First-principles data

1. Mg4Te3S in Pmn21, interstitial H: r2SCAN+rVV10 with HSE06 band edges (+1/-1) defect level above the top of the valence band 1.43 eV, (+1/-1) defect level below the bottom of the conduction band 1.91 eV
2. Ba<sub>2</sub>Sc<sub>2</sub>(B<sub>2</sub>O<sub>5</sub>)(BO<sub>3</sub>)<sub>2</sub> in C2/c, antisite Ba on the Sc sublattice (Ba<sub>Sc</sub>), Wyck. 4a, frac. coords. 0 0 0: DD-RSH-CAM (remark: further charges may be stable) acceptor ionization energy (0/-1) 1.93 eV, (0/-1) defect level below the bottom of the conduction band 5.72 eV
3. MgB<sub>12</sub>C<sub>2</sub> in Imma, vacancy on the B sublattice (V<sub>B</sub>), Wyck. 8h, x/a = 0, y/b = 0.09, z/c = 0.68: HSE06 (remark: further charges may be stable) (+2/+1) defect level above the top of the valence band 0.37 eV, (+2/+1) defect level below the bottom of the conduction band 2.57 eV, (+1/0) defect level above the top of the valence band 0.87 eV, donor ionization energy (+1/0) 2.07 eV, acceptor ionization energy (0/-1) 1.78 eV, (0/-1) defect level below the bottom of the conduction band 1.16 eV
4. α-NbO2 in I41/a, O vacancy, site 16f at 0.12 0.01 0.26: HSE06 (remark: further charges may be stable; The perfect crystal gains by a distortion that a defect or a carrier set off in another calculation, so it is probably unstable at 0 K, and these numbers are for the undistorted form) (-1/-2) defect level above the top of the valence band 1.38 eV, (-1/-2) defect level below the bottom of the conduction band 0.11 eV
5. normal spinel Mg2TiO4 in Fd-3m, interstitial Ti: r2SCAN with HSE06 band edges (remark: further charges may be stable) (+4/+3) defect level above the top of the valence band 2.75 eV, (+4/+3) defect level below the bottom of the conduction band 3.55 eV, (+3/+2) defect level above the top of the valence band 3.06 eV, (+3/+2) defect level below the bottom of the conduction band 3.24 eV, (+2/+1) defect level above the top of the valence band 4.46 eV, (+2/+1) defect level below the bottom of the conduction band 1.84 eV
6. SrSi<sub>7</sub>P<sub>10</sub> in P1, vacancy on the P sublattice (V<sub>P</sub>), Wyck. 1a, frac. coords. 0.55 0.16 0.91: DD-RSH-CAM (+1/0) defect level above the top of the valence band 0.86 eV, donor ionization energy (+1/0) 0.50 eV, acceptor ionization energy (0/-1) 1.12 eV, (0/-1) defect level below the bottom of the conduction band 0.24 eV
7. Zn3BeS4 in I-42m, F on S's site: HSE06 (+1/-1) defect level above the top of the valence band 2.56 eV, (+1/-1) defect level below the bottom of the conduction band 1.44 eV
8. RbTmO2 in R-3m, N on O's site: r2SCAN with HSE06 band edges (remark: 4f levels left out) (+3/+2) defect level above the top of the valence band 0.11 eV, (+3/+2) defect level below the bottom of the conduction band 5.05 eV, (+2/+1) defect level above the top of the valence band 0.56 eV, (+2/+1) defect level below the bottom of the conduction band 4.60 eV, (+1/0) defect level above the top of the valence band 1.38 eV, donor ionization energy (+1/0) 3.78 eV
9. Mg<sub>2</sub>CdS<sub>3</sub> in Fdd2, Al atom occupying a Mg lattice site (Al<sub>Mg</sub>), Wyck. 8a, frac. coords. 0 0 0: HSE06 (+1/0) defect level above the top of the valence band 3.50 eV, donor ionization energy (+1/0) 0.07 eV
10. zircon-type ScVO<sub>4</sub> in I4<sub>1</sub>/amd, vanadium self-interstitial: r2SCAN with HSE06 band edges (remark: further charges may be stable) (+5/+4) defect level above the top of the valence band 1.40 eV, (+5/+4) defect level below the bottom of the conduction band 2.76 eV, (+4/+3) defect level above the top of the valence band 1.47 eV, (+4/+3) defect level below the bottom of the conduction band 2.69 eV, (+3/+2) defect level above the top of the valence band 2.31 eV, (+3/+2) defect level below the bottom of the conduction band 1.85 eV
11. Y<sub>6</sub>TeO<sub>12</sub> in R-3, Y self-interstitial (Y<sub>i</sub>): r2SCAN with HSE06 band edges (remark: further charges may be stable) (+3/+1) defect level above the top of the valence band 2.46 eV, (+3/+1) defect level below the bottom of the conduction band 2.28 eV
12. Cs<sub>3</sub>Tb<sub>2</sub>DyS<sub>6</sub> in C2/m, Pm atom occupying a Tb lattice site (Pm<sub>Tb</sub>): r2SCAN+rVV10 with HSE06 band edges (remark: 4f levels left out) (+1/0) defect level above the top of the valence band 0.01 eV, donor ionization energy (+1/0) 2.98 eV
13. bixbyite In<sub>2</sub>O<sub>3</sub> in Ia-3, Mg atom occupying an In lattice site next to a Mo atom occupying an In lattice site (Mg<sub>In</sub>–Mo<sub>In</sub>): PBE0 (remark: at or just beyond a band edge in HSE06) (+1/0) defect level above the top of the valence band 3.13 eV, donor ionization energy (+1/0) 0.17 eV
14. Ba<sub>2</sub>NdSbO<sub>6</sub> in R-3, Si atom occupying a Sb lattice site (Si<sub>Sb</sub>): r2SCAN with HSE06 band edges (remark: further charges may be stable; 4f levels left out) acceptor ionization energy (0/-1) 1.52 eV, (0/-1) defect level below the bottom of the conduction band 4.20 eV
15. Hg<sub>2</sub>As<sub>3</sub>Br in C2/c, Se atom occupying a Br lattice site (Se<sub>Br</sub>): r2SCAN+rVV10 with HSE06 band edges (+1/-1) defect level above the top of the valence band 0.47 eV, (+1/-1) defect level below the bottom of the conduction band 0.99 eV
16. Ba<sub>6</sub>SrZr(BO<sub>3</sub>)<sub>6</sub> in R-3, La atom occupying a Ba lattice site (La<sub>Ba</sub>): r2SCAN with HSE06 band edges (+1/0) defect level above the top of the valence band 4.94 eV, donor ionization energy (+1/0) 0.94 eV
17. Hf<sub>3</sub>Ni<sub>4</sub>Bi<sub>4</sub> in I-42m, H at an interstitial site (H<sub>i</sub>): r2SCAN with HSE06 band edges (+1/0) defect level above the top of the valence band 0.55 eV, donor ionization energy (+1/0) 0.01 eV
18. Cu<sub>2</sub>O<sub>3</sub> in Fdd2, Ho incorporated on the Cu sublattice: HSE06 (remark: 4f levels left out) (+1/0) defect level above the top of the valence band 0.80 eV, donor ionization energy (+1/0) 0.74 eV
19. orthorhombic GeS2 in Fdd2, S on Ge's site, site 16b at 0.12 0.11 0.27: DD-RSH-CAM (+2/0) defect level above the top of the valence band 1.79 eV, (+2/0) defect level below the bottom of the conduction band 2.59 eV, acceptor ionization energy (0/-1) 2.84 eV, (0/-1) defect level below the bottom of the conduction band 1.54 eV, (-1/-2) defect level above the top of the valence band 3.04 eV, (-1/-2) defect level below the bottom of the conduction band 1.34 eV
20. BeCN<sub>2</sub> in I-4m2, H at an interstitial site (H<sub>i</sub>): HSE06 (+1/-1) defect level above the top of the valence band 2.07 eV, (+1/-1) defect level below the bottom of the conduction band 2.94 eV
21. Ag2MgGeO4 in I-4, Al on Mg's site: HSE06 (remark: further charges may be stable) (+1/0) defect level above the top of the valence band 1.93 eV, donor ionization energy (+1/0) 0.05 eV
22. Mg2Cd3Se5 in I-4m2, Se vacancy, site 2c at 0 0.5 0.25: DD-RSH-CAM (+2/0) defect level above the top of the valence band 1.79 eV, (+2/0) defect level below the bottom of the conduction band 1.13 eV
23. Li<sub>4</sub>SeO<sub>5</sub> in C2/c, Cl atom occupying an O lattice site (Cl<sub>O</sub>), at (0.18, 0.33, 0.66), Wyckoff 8f: r2SCAN with HSE06 band edges (+1/0) defect level above the top of the valence band 2.94 eV, donor ionization energy (+1/0) 1.87 eV, acceptor ionization energy (0/-1) 3.53 eV, (0/-1) defect level below the bottom of the conduction band 1.28 eV
24. double perovskite La<sub>2</sub>ZnPtO<sub>6</sub>, antisite Pt on the La sublattice (Pt<sub>La</sub>): HSE06 (remark: further charges may be stable) (+1/-1) defect level above the top of the valence band 1.31 eV, (+1/-1) defect level below the bottom of the conduction band 2.04 eV